LaVC2 in #62, (101)-oriented surface / DFT (r2SCAN) / surface energy per unit area 1.21 J/m^2
DyNiTl in #189, (20-21)-oriented surface, ISPIN = 1 / DFT (r2SCAN) / surface energy per unit area 1.15 J/m^2
BiTiRuO6 in #149, (0001)-oriented surface / DFT (r2SCAN) (remark: may be polar) / surface energy per unit area 1.20 J/m^2
LiCu2PS4 in #31, (110)-oriented surface / DFT (r2SCAN) / surface energy per unit area 0.27 J/m^2
Ca2SeS in P63/mmc, (11-28) surface / r2SCAN+rVV10 / surface energy per unit area 0.86 J/m^2
Heusler Fe2VAl, (100)-oriented surface, ISPIN = 1 / DFT (r2SCAN) (remark: may be polar) / surface energy per unit area 3.85 J/m^2
SrLaScSiO6 in #146, (2-1-13)-oriented surface / DFT (r2SCAN) / surface energy per unit area 1.17 J/m^2
PrRhGe2 in #63, (001)-oriented surface / DFT (r2SCAN) / surface energy per unit area 1.13 J/m^2
HfNi4As2 in P42/mnm, (111) surface, no spin / DFT (r2SCAN) / surface energy per unit area 1.58 J/m^2
Ni6IrZn3Ga2 in #1, (001)-oriented surface, ISPIN = 1 / DFT (r2SCAN) / surface energy per unit area 1.63 J/m^2
Ba2HfTaO6 in P-3m1, (10-12) surface / DFT (r2SCAN) / surface energy per unit area 1.27 J/m^2
La2Ir in #62, (001)-oriented surface / DFT (r2SCAN) (remark: perhaps lowered by a distortion) / surface energy per unit area 0.59 J/m^2
KSc3O5 in P-6m2, (0001) surface / DFT (r2SCAN) (remark: may be polar) / surface energy per unit area 2.18 J/m^2
KTaP2 in I-42d, (101) surface / DFT (r2SCAN) (remark: perhaps lowered by a distortion) / surface energy per unit area 0.39 J/m^2
MgZn2Be3S6 in Pc, (100) surface / DFT (r2SCAN) / surface energy per unit area 0.51 J/m^2
BaZr2Ir3Al3 in #129, (001)-oriented surface / DFT (r2SCAN) / surface energy per unit area 0.17 J/m^2
Sr3CdSn12O16 in P3, (10-10) surface / DFT (r2SCAN) / surface energy per unit area 0.34 J/m^2
rhombohedral LaCuO3, (12-32)-oriented surface / r2SCAN+U / surface energy per unit area 1.36 J/m^2
NiMnAl2O6 in #146, (01-12)-oriented surface / r2SCAN+U (remark: may be polar) / surface energy per unit area 1.78 J/m^2
LiRh7O12 in R3, (0001) surface / DFT (r2SCAN) / surface energy per unit area 1.19 J/m^2
Mg2PN3 in P42/mnm, (100) surface / DFT (r2SCAN) / surface energy per unit area 0.96 J/m^2
NaCaSbO4 in Pbcn, (021) surface / DFT (r2SCAN) / surface energy per unit area 0.98 J/m^2
CsTbS2 in #194, (0001)-oriented surface, a different cut / r2SCAN+rVV10 (remark: may be polar) / surface energy per unit area 1.40 J/m^2
NaThPd6 in #123, (211)-oriented surface / DFT (r2SCAN) / surface energy per unit area 1.38 J/m^2
MgZn2O3 in P63mc, (20-21) surface / DFT (r2SCAN) (remark: may be polar) / surface energy per unit area 1.41 J/m^2
Co3IrSi8 in #221, (221)-oriented surface, ISPIN = 1 / DFT (r2SCAN) / surface energy per unit area 1.68 J/m^2
Zr3Ta2BeGa3 in P63/mcm, (0001) surface / DFT (PBEsol) / surface energy per unit area 2.31 J/m^2
MnFe in #51, (111)-oriented surface / DFT (r2SCAN) (remark: perhaps lowered by a distortion) / surface energy per unit area 1.68 J/m^2
AcRhSi3 in #107, (112)-oriented surface / DFT (PBEsol) / surface energy per unit area 1.33 J/m^2
Ca8Ti7TcO24 in #2, (1-10)-oriented surface / DFT (r2SCAN) / surface energy per unit area 1.27 J/m^2
Bi2Fe4O9 in #55, (111)-oriented surface / DFT (r2SCAN) / surface energy per unit area 0.97 J/m^2
Zn4Sb2Te3 in I41/amd, (001) surface / r2SCAN+rVV10 / surface energy per unit area 0.56 J/m^2